Crystal  Symmetry  Case  Theory  Remark  Result
H-terminated Si(001)-(2×1) stepped surface whose SB step edges are rebonded  -  reaction SiH3(g) + H* → SiH4(g) (abstraction by a radical) at a surface Si atom that is rebonded to a step, 4.73 nm² cell  RPBE//r2SCAN+rVV10  r2SCAN+rVV10 missed its lab check on barriers; a barrierless path may exist  energy of the transition state above the separated reactants 0.12 eV; energy barrier of the reverse surface reaction, from adsorbed products 0.48 eV
otherwise H-passivated 3C-SiC(001)-2×1  -  reaction NH2* → NH* + H* (decomposition of an adsorbed fragment; the group's H moves to a surface Si atom that is bonded to its site) at the two atoms of one dimer (Si-NH2 and bare Si), 1.52 nm² cell  r2SCAN+rVV10  the reference surface relaxed to a lower form  ΔZPE‡ -0.23 eV
wurtzite ZnO  P63mc, no. 186  Cu_Zn center, charge +1, 2 unpaired electrons, no free-carrier scattering, 1e20 defects/cm³  HSE06 (partly with r2SCAN force constants) + T-matrix and Boltzmann transport  the same calculation in r2SCAN missed its lab check on dopants that give free carriers; leaves out scattering by the defect's spin or reorientation; the change in the bonds probably reaches beyond the atoms calculated; from a small supercell, whose images affect the defect strongly  mode-averaged phonon scattering rate at 1.5 THz due solely to defect-induced mass disorder 0.00068 ns⁻¹; mode-averaged phonon scattering rate at 2 THz due solely to defect-induced mass disorder 0.0025 ns⁻¹; mode-averaged phonon scattering rate at 3 THz due solely to defect-induced mass disorder 0.034 ns⁻¹; mode-averaged phonon scattering rate at 4 THz due solely to defect-induced mass disorder 0.065 ns⁻¹
the aqueous cleavage of the Ge-Ge bond of Ge(GeH3)2(OH)-GeH3 (a cluster model of germanium) by water (helped by H3PO4)  -  3 further explicit waters, etchant at 1 mol/L, direct path with no adduct  r2SCAN-D4/SMD//B3LYP-D4  this method missed its lab check  ΔG of the reactant complex vs. separated reactants (25 °C) 18.8 kJ mol⁻¹; TS1 free energy relative to the separate reactants at 25 °C (Ge-O forms, Ge-Ge breaks, 2 H transfers) 140.1 kJ mol⁻¹; Gibbs energy with respect to the infinitely separated reactants of the intermediate with the bond cleaved and a new group attached to the centre at 25 °C 127.5 kJ mol⁻¹; product-complex free energy at 25 °C, referenced to the free reactants 13.7 kJ mol⁻¹
ZnO:Ca (8.33 cat%), layered hexagonal structure with the layers fixed flat  -  clamped to the wurtzite phase's (0001) plane at 0% biaxial strain, one quasi-random Zn44Ca4O48 cell  r2SCAN+rVV10  -  volume per cation site 22.49 Å^3; lattice parameter ratio c/a 1.484; mean in-plane stress (tensile positive) -18.2 GPa
reactant complex of the gas-phase ligand exchange YCp3 + AlH3 → YHCp2 + AlH2Cp  -  singlet  ωB97M-V//ωB97X-D3(BJ)  not checked against measurements  ΔH_298 with respect to the isolated reactants -52.8 kJ mol⁻¹
bixbyite (Ia-3) In2O3 with a hydroxylated (111) face carrying bridging OH at an areal density of 3.4 nm⁻²  -  surface In atom (bonded to 5 O, and to O of the adsorbate; 1.4 Å below the adsorbate-free surface's top heavy atom; one of 2 alike) beside the adsorbed product of the step O-H* + Ti(OiPr)4 → O-Ti(OiPr)3* + iPrOH, coverage 0.56 per nm²  r2SCAN on r2SCAN+rVV10 geometries  the product may have lower forms  ground-state Bader charge of In 1.94 e; Bader charge of In with the core hole (hole charge included) 2.37 e; highest minus lowest initial-state In 3d5/2 core-level shift (CLS) among like atoms 0.11 eV
V_N + 2H defect close to the interface of SiO2 on the polar faces of GaN  -  1.3 Å into the GaN from interface 1, the Ga face, (0001), of GaN against SiO2  DFT-HSE06  one site in one model; the passivant doesn't stay bonded at the defect; the defect moves or rebonds away from this site; its depth differs with its charge; this method missed its lab check  isotropic Ga-69 hyperfine coupling constant of the atom with the largest spin density, charge state +2 3333.5 MHz
hydroxylated monoclinic HfO2(-111) with terminal and bridging OH densities of 2.3 and 2.3 nm⁻² respectively  -  band of the bend of OH bonded to two Hf (the 5th highest in wavenumber of 6 such; one mode per cell) at the reacting site after the step O-H* + TaCl5 → O-TaCl4* + HCl, 1.3 nm² cell  DFT-PBEsol  not checked against measurements; the product may have lower forms; less sure, as it couples to atoms that were held; rough, from few k-points  per-cell infrared absorption intensity summed over x and y in the surface plane 270 km/mol
HfN  Fm-3m  free-standing 0.9 nm thick (100) film, 4 atomic layers  DFT-r2SCAN  -  g(E_F), electronic density of states per atom at the Fermi level 0.457 states/(eV atom)
hydroxylated (101) surface of α-cristobalite SiO2, 4.9 OH nm⁻², all single silanols  -  reaction O-V(NEtMe)3* → O-V(NEtMe)(NMeCHMe)* + HNEtMe (hydrogen transfer between ligands; following O-H* + V(NEtMe)4 → O-V(NEtMe)3* + HNEtMe; the grafted V is bonded to one O of the surface), 1.63 nm² cell  HSE06-D3(BJ)//r2SCAN+rVV10  not checked against measurements  energy change of reaction, final state = separated products 1.65 eV; reaction energy to separated products at the most favourable site found 1.53 eV; energy of reaction to the adsorbed products (desorption not included) 0.76 eV; desorption energy of the gaseous product 0.89 eV
amorphous In-Zn oxide (In:Zn = 1:2)  -  O atom (bonded to 1 In and 2 Zn; 3.87 Å from the defect) at interstitial H (charge +1; as a hydroxyl; nearest metals Zn at 2.4 Å, Zn at 2.5 Å, In at 2.7 Å, In at 2.7 Å and Zn at 3.0 Å)  DFT-r2SCAN  not checked against measurements; a learned potential made the glass; without the cell's charged background, about 0.2 eV higher per unit of positive charge; with the core hole its sign may differ  ΔE_B(O 1s, initial state) with respect to the pristine-film O average -0.31 eV; initial-state ΔBE(O 1s) vs. the same atom without the defect -0.11 eV
(1-102)-oriented α-Al2O3 with 6.6 HBr/nm² adsorbed on a previously adsorbate-free surface  -  removal of one surface atom as AlBr3(g), 1.22 nm² cell  HSE06//r2SCAN+rVV10  not checked against measurements; a rebuilt layer, which a real surface needn't reach; an upper bound  removal energy at the easiest site found, with any ligands taken from the surface 2.00 eV
amorphous indium gallium oxide with an atomic In:Ga ratio of 3:1  -  In atom (bonded to 5 O; to 6 O without the defect; 2.23 Å from the defect) at an O vacancy (charge 0; the missing O was bonded to 4 In; nearest metals In at 1.7 Å, In at 2.2 Å, In at 2.4 Å, In at 2.8 Å and In at 3.3 Å)  DFT-r2SCAN  not checked against measurements; a learned potential made the glass; it may ionize in a larger cell; with the core hole its sign may differ  ΔE_B(In 1s, initial state) with respect to the pristine-film In average -0.22 eV; initial-state ΔBE(In 1s) vs. the same atom without the defect 0.36 eV
amorphous indium gallium zinc oxide with an atomic ratio of In:Ga:Zn = 1:4:1  -  In atom (neighbours O at 2.11, 2.14, 2.19, 2.21, 2.33 and 2.45 Å; nearest metal Ga at 3.04 Å; 4.19 Å from the defect) at an O vacancy holding one H (charge 0; as H on metal; the missing O was bonded to 2 Ga and 1 Zn; nearest metals Ga at 1.8 Å, Ga at 1.9 Å, Zn at 2.1 Å, Zn at 3.5 Å and In at 3.7 Å)  DFT-r2SCAN  a learned potential made the glass; it may ionize in a larger cell; this form is never the stable one in HSE06  local s spin magnetization inside the PAW sphere 0.002 electrons; on-site p spin magnetisation within the PAW radius 0.000 electrons; d contribution to the atomic spin moment inside the PAW sphere 0.000 electrons
dimerized Si0.5Ge0.5(100) (2×1) with one Cl adsorbed on every dimer atom  -  one impact of a neutral 25 eV Xe atom, incident along the normal, aimed at a point 0.1 Å from the highest Si atom, on a line that passes 0.64 Å from Cl 1.9 Å above the top and 0.10 Å from Si at the top, slab at 0 K, depths below the host's highest atom, negative above it  r2SCAN molecular dynamics  one trajectory, not a mean  kinetic energy of the substrate at t = 63.2 fs 13.77 eV; kinetic energy of the substrate at t = 82.7 fs 12.74 eV; kinetic energy of the substrate at t = 210.9 fs 5.81 eV; kinetic energy of the substrate at t = 336.9 fs 5.49 eV; kinetic energy of the substrate at t = 456.9 fs 4.95 eV; kinetic energy of the substrate at t = 612.9 fs 4.29 eV
Al3Sc  Pm-3m, no. 221  rhodium atoms randomly occupying aluminum lattice sites, 12.0 per 100 lattice sites, or 16% of the Al sites  DFT-PBEsol  -  theoretical density 4.09 g/cm³; relative volume difference from the pristine crystal with the same number of sites (uncertain by 0.5 percentage points or more) -2.8 %
Ga dangling-bond centre with two As and one O neighbours near the interface of Al2O3 and cation-terminated In0.5Ga0.5As(001)  -  0.5 Å into the In0.5Ga0.5As from interface 2, the lower cation-terminated (001) face of In0.5Ga0.5As against Al2O3, total charge 0, reaction: Ga-H → bare Ga + H on a nearby anion  r2SCAN + transition-state theory with a kT/h prefactor  one path at one site in one model; not checked against measurements  log10 of the zero-point-energy-corrected forward reaction frequency in Hz (s⁻¹) at 125 °C -0.6; log10 of the zero-point-energy-corrected forward reaction frequency in Hz (s⁻¹) at 400 °C 5.2
[Zr(C6H8N3O2)(OH)3] in aqueous solution  -  distorted octahedral, singlet, ligand bound by 1 amine N, 1 carboxyl O and 1 ring N, protonated at ring N; ligand, in any protonation state: L-histidinate  B3LYP-D4/C-PCM with no outer waters  -  r(O–H) for the most positive H 0.966 angstrom; zero-point energy 491.2 kJ mol⁻¹; zirconium coordination number (CN) 6
gas-phase dissociative ionization e⁻ + TiCpF2 → TiCpF⁺ + F + 2 e⁻  -  -  CCSD(T)//ωB97X-D3(BJ)  not checked against measurements  thermodynamic threshold (T = 0 K) 12.72 eV
H-terminated Ge(111) (one H per surface Ge atom)  -  etch step (*Ge)2GeF2 + HF(g) + HF(g) → (*Ge)GeF3 + *GeH + HF(g) (HF breaking the Ge-Ge back bond, with a second HF as the proton's relay; once the site has reacted with 1 HF), 1.25 nm² cell  HSE06-D3(BJ)//r2SCAN+rVV10  its k-points omit Γ, so the gap may be too wide  bottom of the slab's unoccupied states relative to vacuum at the end of the step, with any evolved gas removed -3.79 eV
hydroxylated (-111) face of monoclinic-phase ZrO2 bearing 4.5 bridging OH groups per square nanometer  -  N atom (bonded to H, C and Si; accepting an H bond from O) of intact adsorbed SiH2(NHtBu)2, coverage 0.75 per nm²  PBEsol ΔSCF on r2SCAN+rVV10 geometries  its lab check passed, but had no case like this; a bond of the surface opens  E_B(N 1s) (adsorbate-free surface E_vac = 0, calibrated to one experimental line) 402.94 eV
interstitial B at the (112)[1-10] symmetric tilt grain boundary in C11b MoSi2  -  1.22 solute atoms per nm²  DFT-r2SCAN  not checked against measurements  segregation energy from the same sort of site in bulk MoSi2 (negative if bound) at the most stable site -1.34 eV
Mo (bcc) sigma-5 (310)[001] symmetric tilt boundary containing Y  -  substituting on the most open Mo site, one solute atom per 0.78 nm²  DFT-r2SCAN  this method missed its lab check  energy change on moving the solute from a substitutional site in bulk Mo to the segregation site -1.09 eV
the reaction Ir(acac)(CO)2* → Ir(acac)(CO)* + CO* on Ir(111) precovered with 7.4 O per nm²  -  1.61 nm² cell, acac: acetylacetonate  optB88-vdW//rev-vdW-DF2  the same calculation in rev-vdW-DF2 missed its lab check on clean surfaces' barriers  forward activation barrier from the adsorbed reactant 0.52 eV
anatase TiO2 (I41/amd) with Ta on 6.25% of the Ti sites (1.8×10²¹ cm⁻³)  -  periodic array of neutral dopants, at the undoped r2SCAN lattice, no spin-orbit coupling  LAK on r2SCAN geometries  the same calculation in HSE06 missed its lab check  computed shift in bandgap energy from the undoped to the doped crystal (host-like band edges) 0.145 eV
In3AlAs4  P-43m  Rh on In's site, an ordered alloy  DFT-HSE06  a charge may not be stable  highest stable charge state 2 e
amorphous In-Ga-Zn oxide (In:Ga:Zn = 2:3:1)  -  In atom (bonded to 6 O; 3.77 Å from the defect) at interstitial H (charge +1; as a hydroxyl; nearest metals Ga at 2.4 Å, Ga at 2.7 Å, Ga at 2.7 Å, Ga at 3.4 Å and In at 3.5 Å)  DFT-r2SCAN  not checked against measurements; a learned potential made the glass; without the cell's charged background, about 0.2 eV higher per unit of positive charge; with the core hole its sign may differ  ΔE_B(In 1s, initial state) with respect to the pristine-film In average 0.15 eV; initial-state ΔBE(In 1s) vs. the same atom without the defect 0.11 eV
β-Si3N4(0001) slab capped with 6.0 NH2/nm² and 6.0 NH/nm²  -  etch step (*N)2(*NH)Si(OCH3) + HF(g) → (*N)2SiF(OCH3)···*NH2 (HF adding across the Si-N back bond (to *NH)), 1.50 nm² cell  HSE06-D3(BJ)//r2SCAN+rVV10  not checked against measurements  energy of adsorption before reaction (negative = favourable) -0.76 eV
the aqueous cleavage of the Si-Si bond of SiH(OH)2-SiH3 (a cluster model of silicon) by NH2O⁻  -  3 further explicit waters, etchant at 1 mol/L, associative path  ωB97M-V/SMD//B3LYP-D4  this method missed its lab check  electronic energy of the reactant complex relative to the isolated reactants -88.0 kJ mol⁻¹; electronic energy of the first transition state (Si-O bond formation) relative to the separated reactants -60.0 kJ mol⁻¹; ΔE_elec of the first intermediate (adduct) vs. separated reactants -79.8 kJ mol⁻¹; E_elec of the Si–Si cleavage transition state TS2 relative to the sum of the isolated reactant energies -56.1 kJ mol⁻¹; electronic energy of IM2 (bond cleaved, new group attached to the centre) with respect to the isolated reactants -81.7 kJ mol⁻¹; electronic energy of TS3 (H transfer) relative to the separated reactants -73.4 kJ mol⁻¹
amorphous InGaZnO4 with 6.9 OH groups/nm²  -  B atom (in BCl; bonded to Cl, and to 2 O of the surface) of the adsorbed product of the step O-H* + O-BCl2* → (O)2BCl* + HCl (earlier: BCl3 binds at O-H and loses Cl as HCl), coverage 0.86 per nm²  HSE06 ΔSCF on r2SCAN+rVV10 geometries  not checked against measurements; one small patch, and a learned potential made the glass; the surface is metastable, as it has a lower form; the product may have lower forms  boron 1s core-electron binding energy shift (ΔCEBE) from B bonded to 3 Cl in gaseous BCl3 -3.27 eV
reaction Rh(acac)(cod)* → Rh(cyclo[CH2CH2CHCHCH2CHCHCH])(acac)* + H* on Rh(111) precovered with 4.5 C2H5 per nm²  -  1.57 nm² cell, acac: acetylacetonate, cod: 1,5-cyclooctadiene  optB88-vdW//rev-vdW-DF2  the same calculation in rev-vdW-DF2 missed its lab check on clean surfaces' barriers; any barrier to entering the layer is left out  apparent activation energy relative to the gas-phase reactant -0.11 eV